Calculated properties

[PBE+D3(BJ)] ordered BiI0.75Br0.25 (Cm, No. 8), Pb atom occupying a Bi lattice site (site 3 of 4), on 1 of 12 sublattice sites (remark: doubtful): net spin moment of the cell = 0.498 μB, largest spin moment on one atom = 0.108 μB
[HSE06@PBE] β-Ge3N4 (P63/m), (0001) surface, 6.2 Å film: ionization energy = 7.07 eV
[PBE] wurtzite HgS (10-10) surface (P6_3mc, No. 186), 7.4-Å-thick slab: surface energy = 0.13 J/m2
[PET-OMat-S (machine-learned potential)] WMoGe2Si2 (C2/m): shear modulus (Hill average) = 139.0 GPa, Young's modulus (Hill average) = 332.4 GPa
[r²SCAN] moganite (SiO2), (001) surface, 10.3-Å-thick slab: mean distance to the nearest neighbour = 1.577 Å, distance between the film's outermost nuclei = 9.047 Å, shortest distance between two atoms = 1.528 Å
[PBEsol] Mn2NiAuSb2 (R3m), (11-20) surface, 8.6 Å film: mean distance to the nearest neighbour = 2.503 Å, distance between the film's outermost nuclei = 7.076 Å, shortest distance between two atoms = 2.378 Å
[revPBE] BaSrZrTiO6 (Pmmm): volume = 14.0 Å³/atom
[r²SCAN] Hf4PtCd (100) surface (C2/m, No. 12), 22.6-Å-thick slab: work function = 4.19 eV